Calculated properties

Q: What does LAK on r²SCAN geometries give for an O atom (bonded to 3 Ga; 2.43 Å from the defect) at interstitial H (charge -1; as H on metal; nearest metals Ga at 1.6 Å, Ga at 2.3 Å, Ga at 2.8 Å, Ga at 2.9 Å and Zn at 3.0 Å) in amorphous gallium zinc oxide with an atomic Ga:Zn ratio of 5:1 (remark: such values missed their lab check; a learned potential made the glass; usually not the lowest form at this charge)?
A: The C_Q (e²qQ/h) of ¹⁷O is 5.11 MHz.